crystal	space group	case	theory	remark	result
H in-diffusion at Al/Ni-terminated NiAl(110)	-	1.4 × 10¹⁴ H atoms/cm², from the preferred adsorption site to the preferred site up to 2.15 Å below the surface	RPBE on rescaled rev-vdW-DF2 geometries	not checked against measurements	overall electronic energy barrier (w/o ZPVE) 1.25 eV
one Au atom on suspended single-layer 1H-WSe$_{2}$ containing one W vacancy	-	-	RPBE on r2SCAN+rVV10 geometries	not checked against measurements; leaving the opening costs more	through-sheet diffusion barrier from the deepest site 0.04 eV
electron-induced dipolar dissociation of gaseous TeO$_{2}$Cl$_{2}$ into Cl⁻ and rearranged TeO$_{2}$Cl⁺	-	-	ωB97M-V//ωB97X-D3(BJ)	not checked against measurements	thermochemical reaction threshold ΔE(0 K) 8.03 eV
splitting of the germanium–hydrogen bond of Ge(GeH$_{3}$)$_{2}$(SiH$_{3}$)–H (a cluster mimicking SiGe) by HF dissolved in water	-	extra explicit H2O: 3, etchant: 1 mol/L, pathway: direct, no adduct	PBE0-D3(BJ)/SMD//B3LYP-D4	this method missed its lab check; ωB97M-V's barriers for Ge and SiGe are far above those from measured etch rates	maximum Gibbs energy rise from the reactants or any minimum to a later transition state at 25 °C 143.8 kJ/mol; log10 of the reaction rate per bond in 1/s from the Eyring equation at 25 °C with 1 M etchant -12.4
bare tungsten(110)	-	reaction C6H6N* + H2O → aniline + OH* at a full inhibitor layer of aniline (bound by aniline → C6H6N* + ½ H2; 2.0 per nm²), 1.48 nm² surface unit cell	r2SCAN+rVV10	this method missed its lab check on layers' densities and losses; a higher saddle may lie on the way; includes a rearrangement of the surface; the saddle covers only part of the step; the top comes before the co-reactant splits	energy barrier with respect to the adsorbed state 0.70 eV
AlH2(CH3CH(CH3)O) adsorbed on Al-terminated Al3Ti(110)	-	-	detailed balance with unit sticking on RPBE//rev-vdW-DF2	the same calculation in rev-vdW-DF2 missed its lab check on binding energies	log10(k$_{d}$/s⁻¹) for desorption at 200 °C 2.3; log10(k$_{d}$/s⁻¹) for desorption at 300 °C 5.1; log10(k$_{d}$/s⁻¹) for desorption at 400 °C 7.0
InGaZnO$_{4}$ in a low-density amorphous state at 5.53 g/cm³	-	O atom (bonded to 2 In and 1 Ga; 3.99 Å from the defect) at interstitial H (charge -1; as H on metal; nearest metals Ga at 1.5 Å, Ga at 2.5 Å, Ga at 2.6 Å, Zn at 3.2 Å and Ga at 3.4 Å)	LAK on r2SCAN geometries	such values missed their lab check; a learned potential made the glass; usually not the lowest form at this charge; includes a lasting rearrangement of the glass	¹⁷O quadrupolar coupling constant C_Q 3.55 MHz
bare (010) surface of NiSi (space group Pnma, b < a and b < c)	-	C atom (in CH3Zn; bonded to 3 H and Zn, and to Ni of the surface) of reacted ZnMe2 (split into CH3Zn (on Ni and Si) and CH3 (on Si)), adsorbed at an areal density of 0.89/nm²	r2SCAN ΔSCF on r2SCAN+rVV10 geometries	not checked against measurements; the thin slab distorts; the surface is metastable, as it has a lower form; other products may be lower	core-level C 1s binding-energy shift (relative to C bonded to 3 H and Zn in gaseous ZnMe2, after adding the adsorbate-free surface's work function) -1.58 eV; initial-state part of the C 1s shift (relative to C bonded to 3 H and Zn in gaseous ZnMe2, after adding the adsorbate-free surface's work function) 1.28 eV; final-state (screening) part of the C 1s shift (relative to C bonded to 3 H and Zn in gaseous ZnMe2, after adding the adsorbate-free surface's work function) -2.86 eV
nitrogen segregated at the Ru(0001)∥Ta-terminated WC-type TaN(0001) coincidence interface	-	one solute per 1.01 nm² of interface, lattice-matched at 16:13 surface cells with a 13.9° twist, mismatch strain of 2.2% and 2.2% taken up by TaN	RPBE	not checked against measurements; an idealized interface, with no sites tried inside the TaN	energy change on moving the solute from an interstitial site in bulk Ru to the most stable segregation site -2.86 eV
Cl-for-Si substitution at the (114)[1-10] symmetric tilt grain boundary in MoSi$_{2}$ with the C11b structure	-	segregation site: most open Si, boundary area per solute atom = 0.81 nm²	r2SCAN	not checked against measurements	solute binding energy relative to a substitutional site in bulk MoSi$_{2}$, negative if bound -2.07 eV
gas-phase dissociative ionization e⁻ + ZnHPh → ZnH⁺ + Ph + 2 e⁻	-	-	ωB97M-V//ωB97X-D3(BJ)	not checked against measurements	thermochemical reaction threshold ΔE(0 K) 11.35 eV
bare Cu(111)	-	reaction Ru(EtCp)2 → C14H17Ru* + H* (by C-H scission; Ru(EtCp)2 = bis(ethylcyclopentadienyl)ruthenium), 0.88 nm² cell	r2SCAN+rVV10	crowded by its periodic images	C–H separation at the saddle point for the bond that breaks 1.61 Å; lower bound on the imaginary frequency of the transition state 862 cm⁻¹; ZPE(TS) − ZPE(separated reactants) -0.27 eV
PdSi	Pnma, #62	exchange of a host Si atom with a neighboring Si vacancy, migration path of 3.54 Å, initial-to-final site vector (-0.5, 0, 0.36) in crystal coordinates	RPBE	not checked against measurements	forward hop barrier 1.38 eV
bare Cu$_{2}$O (111) substrate	-	surface Cu atom (bonded to 2 O; 0.7 Å below the surface's top heavy atom; one of 12 alike)	HSE06 ΔSCF on r2SCAN+rVV10 geometries	its lab check passed, but had no case like this; another termination may be more stable; the surface is metastable, as it has a lower form; less sure, as electrons probably drifted into a level that the hole pulls down; less sure for a transition metal in a compound	Cu 2p3/2 CLS relative to the substrate component 0.31 eV
freestanding (011)-oriented HfO$_{2}$ thin film 8 cation layers thick, cut from the ferroelectric orthorhombic Pca2_1 phase	-	c-axis polarization, per 37 Å² cell: 2 extra F⁻ on the positive side, 2 F in place of O on the negative side	r2SCAN+rVV10	not checked against measurements; it may have no barrier to the lower form; only metastable	mean M–(μ_3-O) bond distance on the face with negative bound charge 2.12 Å; mean net atomic charge from Bader analysis for oxygen bonded to 3 cations on the face at the negative end of the polarisation -1.29 e
gaseous Ru(C6H6)(chd)	-	10 Pa in 100 Pa of N2, chd: 1,3-cyclohexadiene	unimolecular rate theory on CCSD(T)//PBE0-D3(BJ)	the same calculation in ωB97M-V missed its lab check on main-group rates; faster routes may be missing	log10 of an upper bound on the total one-step unimolecular decomposition rate in s⁻¹ at 100 °C -27.4; log10 of an upper bound on the total one-step unimolecular decomposition rate in s⁻¹ at 200 °C -17.6; log10 of an upper bound on the total one-step unimolecular decomposition rate in s⁻¹ at 300 °C -11.3; log10 of an upper bound on the total one-step unimolecular decomposition rate in s⁻¹ at 400 °C -6.8; temperature at which the maximum estimate of the total one-step unimolecular dissociation rate reaches 0.01 s⁻¹ 560 °C